ωB97X-D3(BJ) predicts that gaseous RuBr(CO)4⁻ (singlet, anion of: bromotetracarbonylruthenium) has a zero point energy (ZPE) of 0.912 eV.
ωB97X-D3(BJ) gives gaseous SiH2(C2H4) (name: (ethylene)dihydridosilicon) a zero point energy (ZPE) of 1.912 eV.
ωB97X-D3(BJ) gives gaseous SnH(CF3)⁻ (doublet, anion of: hydrido(trifluoromethyl)tin) a zero point energy (ZPE) of 0.478 eV, a lowest harmonic wavenumber ν̃_min of 123 cm^-1 and a maximum harmonic wavenumber ν̃_max of 1639 cm^-1.
ωB97X-D3(BJ) predicts that gaseous Cu(thd) (name: (2,2,6,6-tetramethyl-3,5-heptanedionato)copper) has a zero point energy (ZPE) of 7.737 eV.
ωB97X-D3(BJ) gives gaseous W(C2H4)(CO)5⁺ (doublet, cation of: pentacarbonyl(ethylene)tungsten) a zero point energy (ZPE) of 2.590 eV.
ωB97X-D3(BJ) gives gaseous Pd(CO)3 (name: tricarbonylpalladium) a zero point energy (ZPE) of 0.596 eV, a lowest harmonic wavenumber ν̃_min of 46 cm^-1 and a maximum harmonic wavenumber ν̃_max of 2219 cm^-1.
ωB97X-D3(BJ) gives gaseous CClBr2 (name: dibromochloromethyl radical) a zero point energy (ZPE) of 0.173 eV.
ωB97X-D3(BJ) predicts that gaseous Ru(allyl)Br⁻ (doublet, anion of: (allyl)bromoruthenium) has a zero point energy (ZPE) of 1.904 eV.